Simulation summary

With B1WC, we obtain for the Sn_{Te} defect in B3 magnesium telluride (substitution level 1/27) a net μ_spin per cell of 2 μB and a largest local magnetic moment (spin contribution) of 0.576 μB. Calculations on Cu substituting for Pd in MnPdO4 (P21/c) (1 in 6) with GGA-PBEsol (remark: doubtful: it relaxed to a cell whose proportions differ from the given one's by over 8%) yield a net μ_spin per cell of 1.595 μB and a largest local magnetic moment (spin contribution) of 2.205 μB.